Computed values

Crystal, Symmetry, System, Theory, Remark, Result
"amorphous Si3N4, surface groups: 4.3 NH2/nm² + 4.3 NH/nm²", -, "reaction N-H* + RuCp2 → N-Ru(C5H5)* + CpH (RuCp2 = bis(cyclopentadienyl)ruthenium), 1.16 nm² surface unit cell", r²SCAN+rVV10, this method missed its lab check on barriers; its edge-sharing tetrahedra may be unusually reactive; one patch of a glass that a learned potential made; the slab has a lower form, energy barrier with respect to the adsorbed state 2.57 eV; transition-state energy relative to the separated reactants 1.76 eV
reaction Co(CH2CHCH2)* → Co* + CH2CHCH2* on Co/Si-terminated CoSi(100) precovered with 8.5 SiCl per nm², -, 1.17 nm² surface supercell, harmonic transition-state theory on r²SCAN+rVV10//rev-vdW-DF2, "the same calculation in rev-vdW-DF2 missed its lab check on clean surfaces' barriers; the layer rearranges into a higher form than its reference, and a lower one may exist; the energy of spin polarization is rev-vdW-DF2's; the program warned about an electronic state; an adsorbed state may be short-lived; the search may have missed a lower arrangement of the layer; a lower path may have been missed; no saddle, and the path may rise further; the slab's lower magnetic state isn't used", "log10 kb (s⁻¹ per site, unit coverages) at 300 °C 3.8"
a-Al2O3 with an OH site density of 7.2 sites/nm², -, "reaction O-H* + EtI → O-C2H5* + HI (EtI = iodoethane), 1.11 nm² surface unit cell", ωB97M-V//r²SCAN+rVV10, not checked against measurements; one patch of a glass that a learned potential made; other bonds change too; the slab has a lower form, reaction energy from the separated reactants to the adsorbed products 0.15 eV; ΔE_rxn (separated reactants → separated products) 0.32 eV; product desorption energy 0.18 eV
"3C-SiC:Al (F-43m, [Al] = 1.8×10²¹ cm⁻³, 3.7% of Si sites)", -, "without spin-orbit coupling, periodic arrangement of neutral dopant atoms, undoped bulk r2SCAN cell dimensions", LAK on r²SCAN geometries, not checked against measurements, number of mobile holes per impurity atom 1
diamond cubic Si, Fd-3m, "interstitial Ca, charge +1, spin 1/2, about C3v symmetry", DFT-HSE06, probably depends on the cell's size, summed spin population Σρ(Ca) 0.07 electrons; summed spin population Σρ(Si) 0.93 electrons
interstitial H in amorphous Ga-Zn-O with an Ga/Zn atomic ratio of 1/2, -, "q = -1, O–H configuration, O bonds to Zn/Ga/Zn of 2.05/2.19/2.19 Å, second-shortest H–O distance 2.51 Å", DFT-r2SCAN, a learned potential made the glass; this method's wavenumbers just missed their lab check, O-H stretching frequency in the harmonic approximation 3691 cm⁻¹; O-H bond length 0.968 Å; QTAIM charge of H 0.55 e
bare TiN(100), -, "reaction Ru(dmbd)(CO)3 → Ru(CO)3* + dmbd* (Ru(dmbd)(CO)3 = tricarbonyl(2,3-dimethylbutadiene)ruthenium) at a full inhibitor layer of acetic acid (bound by AcOH → C2H3O2* + ½ H2; 5.6 per nm²), 1.78 nm² cell", r²SCAN+rVV10, "not checked against measurements; from a constrained structure, not a true saddle", "transition-state energy relative to the separated reactants 3.85 eV; ΔETS, inhibited minus uninhibited surface, each at its best site 4.91 eV"
surface-fluorinated monoclinic ZrO2(-111) (F coverage: 18.0 atoms/nm²), -, "reaction Zr* + 4 F* + 2 Ga(NMe2)3(g) → Zr vacancy + ZrF2(NMe2)2(g) + 2 GaF(NMe2)2(g) at a top Zr atom (originally bonded to already come out onto the surface, 6.4 Å from its site, and has 6 F), reconstructed surface, 1.33 nm² cell", r²SCAN+rVV10, "this method missed its lab check on which materials etch; the surface has many rebuilt forms, and lower ones may exist; the surface is metastable, as it has a lower form", overall ΔE per removed atom 3.38 eV
reaction Ru(cyclo[C(CH(CH2)(CH3))CHCHC(CH3)CHCH])(chd)* → Ru(chd)* + cyclo[C(CH(CH2)(CH3))CHCHC(CH3)CHCH]* on Ru(10-15), -, "chd: 1,3-cyclohexadiene", rev-vdW-DF2, "this method missed its lab check; the barrier may be too low, as DFT didn't follow the whole path", "intrinsic activation energy of the surface step, from the adsorbed reactant 0.10 eV"
HBr on the bare (0001) facet of hexagonal La2O3, -, "coverage 0.83 per nm², reacted: split into Br (on La) and H (on O), 1 Br-H bond opened", rev-vdW-DF2//r²SCAN+rVV10, not checked against measurements; other products may be lower, reactive adsorption energy from the gas (negative if exothermic) -1.82 eV
gas-phase reaction Sn(OiPr)2 → SnH(OiPr) + Me2CO, -, -, ωB97M(2)//PBE0-D3(BJ), not checked against measurements; the saddle lies below the separated products, enthalpy of activation at 298 K (one step) 114.7 kJ mol⁻¹
GaInO4Zn, "P2/m, no. 10", "Cr substitutional on Ga, Ga and Zn ordered in rows, charge +1, spin 1, about Cs symmetry, nucleus: Zn with 4 O at 1.96 to 2.01 Å, 3.23 Å from the atom with the most spin, mean of 2 alike", DD-PBE0 on HSE06 geometries, -, quadrupole coupling constant of ⁶⁷Zn -7.24 MHz; Voronoi atomic spin population ρ 0.003 electrons